[PBE0] monoclinic HfO2 (P21/c), tantalum–nitrogen defect pair (TaHf–NO) (remark: the host may rearrange around N_O–Ta_Hf(+5)): Eb (N_O^4+ + Ta_Hf^+ -> (N_O–Ta_Hf)^5+, > 0 is attractive) = -1.04 eV
[r2SCAN] wurtzite ZnO (P63mc), Mg on Zn's site next to Na on Zn's site (remark: a level of Na_Zn may be missing): Eb (Mg_Zn^0 + Na_Zn^- -> (Mg_Zn–Na_Zn)^-, > 0 is attractive) = -0.01 eV
[PBE0] HfZrO4 (Pc), Y on Hf's site next to Y on Hf's site, an ordered alloy: Eb (Y_Hf^0 + Y_Hf^0 -> (Y_Hf–Y_Hf)^0, > 0 is attractive) = 0.19 eV, Eb (Y_Hf^- + Y_Hf^- -> (Y_Hf–Y_Hf)^2-, > 0 is attractive) = -0.18 eV
[r2SCAN] monoclinic ZrO2 (P21/c), Al on Zr's site next to Ca on Zr's site: Eb (Al_Zr^- + Ca_Zr^2- -> (Al_Zr–Ca_Zr)^3-, > 0 is attractive) = 0.00 eV
[r2SCAN] Si, fluorine–germanium defect pair (F_i–Ge_Si): Eb (Ge_Si^0 + F_i^+ -> (Ge_Si–F_i)^+, > 0 is attractive) = -0.01 eV, Eb (Ge_Si^0 + F_i^- -> (Ge_Si–F_i)^-, > 0 is attractive) = 0.07 eV
[PBE0] β-Ga2O3, gallium–nitrogen defect pair (Ga_i–N_O) (remark: N_O–Ga_i(+4) may not be converged): Eb (N_O^+ + Ga_i^3+ -> (N_O–Ga_i)^4+, > 0 is attractive) = -0.59 eV
[HSE06] GaN, vacancy–oxygen defect pair (VGa–ON): Eb (O_N^+ + v_Ga^0 -> (O_N–v_Ga)^+, > 0 is attractive) = 1.17 eV, Eb (O_N^+ + v_Ga^- -> (O_N–v_Ga)^0, > 0 is attractive) = 1.75 eV, Eb (O_N^+ + v_Ga^2- -> (O_N–v_Ga)^-, > 0 is attractive) = 2.15 eV, Eb (O_N^+ + v_Ga^3- -> (O_N–v_Ga)^2-, > 0 is attractive) = 2.52 eV
[HSE06] A-type La2O3, hafnium–germanium defect pair (HfLa–GeLa) (remark: the host may rearrange around Ge_La–Hf_La(-2)): Eb (Fermi energy at the conduction band edge, > 0 is attractive) = -0.03 eV